First-principles data

Calculations on the reaction [C4H9S]* + CoCp2 → C5H5* + [C4H9S]Co(C5H5) (CoCp2 = bis(cyclopentadienyl)cobalt) at a full inhibitor layer of butanethiol (bound by BuSH → C4H9S* + ½ H2; 6.1 per nm²), less one molecule per cell, on pristine Cu(111) (slab cell with a surface area of 1.48 nm²) with optB88-vdW//r2SCAN+rVV10 (remark: not checked against measurements; a lower path may exist; an inhibitor lifts off the surface, over an unknown barrier; an unconfirmed saddle) yield a transition-state level, with the zero of energy at the separated reactants of 1.99 eV and an activation barrier from the adsorbed state of 2.69 eV.

Calculations on the reaction Ru(chd)* + O* → Ru(cyclo[CH2CHCHCHCHCH])* + OH* on Ru(10-11) (chd: 1,3-cyclohexadiene) with rev-vdW-DF2 (remark: this method puts whole depositions too far uphill) yield a reaction energy E_rxn, non-interacting separate adsorbates of -0.07 eV.

Calculations on wurtzite GaN with Mg on 12.5% of the cation sites and Mo on 4.17% of the cation sites (stress-free, one quasi-random Ga40Mg6Mo2N48 cell, single domain) with r2SCAN+rVV10 yield an e33 (clamped-ion) of -0.80 C/m2, an internal-relaxation part of the piezoelectric stress coefficient e33 of 1.79 C/m2 and an elastic constant C33 without internal-strain relaxation of 426 GPa.

Calculations on an F atom (bonded to Ir of the surface) of intact adsorbed ClF3 on Ir(111), with a quarter layer of O in fcc hollows (2×2) (coverage 0.98 per nm²) with PBEsol ΔSCF on r2SCAN+rVV10 geometries (remark: its lab check passed, but had no case like this; partly dissociated, with a bond stretched by over 18%; at best metastable, as a reacted form is lower) yield a F 1s BE (vs. EF, one-point calibration to experiment) of 682.77 eV.

Calculations on an H atom in an interstitial site at the Σ9 (221) symmetric tilt grain boundary with tilt axis [1-10] in CsCl-type NiAl (one segregated atom for every 0.74 nm² of boundary) with RPBE (remark: not checked against measurements) yield a segregation energy for the energetically preferred site, interstitial solute in bulk NiAl as reference (negative = stable segregation) of -0.52 eV.

With DD-PBE0, we obtain for N on O's site in amorphous In-Zn oxide (In:Zn = 1:3) (at an O site originally bonded to Zn at 1.95 Å, Zn at 1.98 Å, Zn at 2.01 Å, In at 2.22 Å) (remark: a learned potential made the glass; not checked against measurements, and a related check on crystals missed; a single hole may be bound too weakly; one site in one model) an effective correlation energy U of -0.18 eV.

With ωB97M-V//ωB97X-D3(BJ), we obtain for the gas-phase dissociative electron attachment e⁻ + BF3(SMe2) → BF3⁻ + Me2S (remark: not checked against measurements) a thermodynamic energy threshold E_thr at 0 K of 1.00 eV.

With r2SCAN with semicore states, we obtain for a Ga atom (bonded to 4 O at 1.84 to 1.87 Å) in amorphous InGaZnO4 (cooled at 270 K/ps) (defect-free, quenched sample 7) (remark: such values missed their lab check; a learned potential made the glass) a ⁷¹Ga quadrupole coupling constant (C_Q) of 21.7 MHz.